When a thallium substitutional on indium in monoclinic InScF4 (space group C2/c, #15) (1 of 6 replaced) is calculated with LDA, the computed largest gap near E$_F$ is 2.816 eV and the computed electronic gap between occupied and empty levels is 2.816 eV.

We ran HSEsol on Sb replacing In (site 3 of 3) in Pt$_3$In$_2$ (space group P6$_3$/mmc) (1/16 substitution) and found that its DOS near E$_F$ (about ±0.4 eV) is 0.189 states/eV per atom.

We ran vdW-DF3-opt2 on a sheet of ScTeI (space group P3m1) (4 layers) (remark: doubtful) and found that its conduction band minimum below the vacuum level is 3.93 eV.

We ran PBEsol on CoPtNi$_3$ (space group I4mm) and found that its ΔH$_f$ is 0.01 eV atom⁻¹.